zinc-blende InP in F-43m, Sr on In's site, charge -1, no free-carrier scattering, 1e20 defects/cm³ by PBEsol (partly with r2SCAN force constants) + T-matrix and Boltzmann transport (remark: the same calculation in r2SCAN missed its lab check on dopants that give free carriers; the defect's scattering is probably a little low) → mean inverse phonon lifetime at 0.5 THz from defect-induced force-constant changes alone 0.48 ns⁻¹, mean inverse phonon lifetime at 1 THz from defect-induced force-constant changes alone 200 ns⁻¹, mean inverse phonon lifetime at 1.5 THz from defect-induced force-constant changes alone 77 ns⁻¹, mean inverse phonon lifetime at 2 THz from defect-induced force-constant changes alone 54 ns⁻¹, mean inverse phonon lifetime at 3 THz from defect-induced force-constant changes alone 3.3 ns⁻¹
GaInZnO$_4$ in R3m, #160, Sb-for-Zn substitution (Sb$_\text{Zn}$), modeled as ordered, q = +3 defects at 1E20/cm³, no phonon scattering by electrons or holes by r2SCAN + T-matrix and Boltzmann transport (remark: this method missed its lab check on dopants that give free carriers; the defect's scattering is probably a little low; the real, disordered material conducts heat much less well) → mean inverse phonon lifetime at 0.5 THz from defect-induced force-constant changes alone 0.047 ns⁻¹
GaN, B-for-N substitution (B$_\text{N}$), q = -1, 1 unpaired spin, defect density 1e20 cm⁻³, without phonon-carrier scattering by HSE06 (partly with r2SCAN force constants) + T-matrix and Boltzmann transport (remark: the same calculation in r2SCAN missed its lab check on dopants that give free carriers; the defect's scattering is probably a little low; leaves out scattering by the defect's spin or reorientation; the change in the bonds probably reaches beyond the atoms calculated; from a small supercell, whose images affect the defect strongly) → mean inverse phonon lifetime at 1 THz from defect-induced force-constant changes alone 0.60 ns⁻¹, mean inverse phonon lifetime at 1.5 THz from defect-induced force-constant changes alone 3.5 ns⁻¹, mean inverse phonon lifetime at 2 THz from defect-induced force-constant changes alone 13 ns⁻¹, mean inverse phonon lifetime at 3 THz from defect-induced force-constant changes alone 94 ns⁻¹, mean inverse phonon lifetime at 4 THz from defect-induced force-constant changes alone 84 ns⁻¹, mean inverse phonon lifetime at 6 THz from defect-induced force-constant changes alone 47 ns⁻¹
ZnSe, Sb-for-Zn substitution (Sb$_\text{Zn}$), N$_{defect}$ = 1e20 cm^-3, charge state +1, free-carrier scattering omitted by PBEsol (partly with r2SCAN force constants) + T-matrix and Boltzmann transport (remark: the same calculation in r2SCAN missed its lab check on dopants that give free carriers; the defect's scattering is probably a little low; from a small supercell, whose images affect the defect strongly) → mean inverse phonon lifetime at 0.5 THz from defect-induced force-constant changes alone 0.73 ns⁻¹, mean inverse phonon lifetime at 1 THz from defect-induced force-constant changes alone 62 ns⁻¹, mean inverse phonon lifetime at 1.5 THz from defect-induced force-constant changes alone 83 ns⁻¹, mean inverse phonon lifetime at 2 THz from defect-induced force-constant changes alone 49 ns⁻¹, mean inverse phonon lifetime at 3 THz from defect-induced force-constant changes alone 15 ns⁻¹
AlN, Ir-for-Al substitution (Ir$_\text{Al}$), defect charge -1, spin moment 3 μ$_B$, concentration 1·10²⁰ cm⁻³, neglecting scattering by free electrons and holes by HSE06 (partly with r2SCAN force constants) + T-matrix and Boltzmann transport (remark: the same calculation in r2SCAN missed its lab check on dopants that give free carriers; the defect's scattering is probably a little low; leaves out scattering by the defect's spin or reorientation) → mean inverse phonon lifetime at 2 THz from defect-induced force-constant changes alone 0.54 ns⁻¹, mean inverse phonon lifetime at 3 THz from defect-induced force-constant changes alone 4.0 ns⁻¹, mean inverse phonon lifetime at 4 THz from defect-induced force-constant changes alone 51 ns⁻¹, mean inverse phonon lifetime at 6 THz from defect-induced force-constant changes alone 100 ns⁻¹, mean inverse phonon lifetime at 8 THz from defect-induced force-constant changes alone 110 ns⁻¹, mean inverse phonon lifetime at 12 THz from defect-induced force-constant changes alone 100 ns⁻¹
β-Ga$_2$O$_3$ in C2/m, #12, Mn-for-Ga substitution (Mn$_\text{Ga}$), octahedrally coordinated Ga site, +1 charge state, spin with 3 unpaired electrons, without carrier scattering, 1e20 cm⁻³ defects by PBEsol (partly with r2SCAN force constants) + T-matrix and Boltzmann transport (remark: the same calculation in r2SCAN missed its lab check on dopants that give free carriers; the defect's scattering is probably a little low; leaves out scattering by the defect's spin or reorientation; the longest shear waves are probably too slow) → mean inverse phonon lifetime at 1 THz from defect-induced force-constant changes alone 0.082 ns⁻¹
B3 AlP, La-for-Al substitution (La$_\text{Al}$), charge q = 0, n$_{def}$ = 1×10²⁰ cm⁻³ by HSE06 (partly with r2SCAN force constants) + T-matrix and Boltzmann transport (remark: the same calculation in r2SCAN missed its lab check; from a small supercell, whose images affect the defect strongly) → mean inverse phonon lifetime at 1 THz from defect-induced force-constant changes alone 1.6 ns⁻¹, mean inverse phonon lifetime at 1.5 THz from defect-induced force-constant changes alone 19 ns⁻¹, mean inverse phonon lifetime at 2 THz from defect-induced force-constant changes alone 500 ns⁻¹, mean inverse phonon lifetime at 3 THz from defect-induced force-constant changes alone 90 ns⁻¹, mean inverse phonon lifetime at 4 THz from defect-induced force-constant changes alone 100 ns⁻¹, mean inverse phonon lifetime at 6 THz from defect-induced force-constant changes alone 63 ns⁻¹
zinc-blende GeSi in F-43m, O on Ge's site, ordered model, charge -1, 1 unpaired electron, O relaxed off the site, like an interstitial beside a vacancy, no free-carrier scattering, 1e20 defects/cm³ by r2SCAN + T-matrix and Boltzmann transport (remark: this method missed its lab check on dopants that give free carriers; leaves out scattering by the defect's spin or reorientation; the real, disordered material conducts heat much less well) → mean inverse phonon lifetime at 0.5 THz from defect-induced force-constant changes alone 0.070 ns⁻¹, mean inverse phonon lifetime at 1 THz from defect-induced force-constant changes alone 1.4 ns⁻¹, mean inverse phonon lifetime at 1.5 THz from defect-induced force-constant changes alone 13 ns⁻¹, mean inverse phonon lifetime at 2 THz from defect-induced force-constant changes alone 150 ns⁻¹, mean inverse phonon lifetime at 3 THz from defect-induced force-constant changes alone 100 ns⁻¹, mean inverse phonon lifetime at 4 THz from defect-induced force-constant changes alone 120 ns⁻¹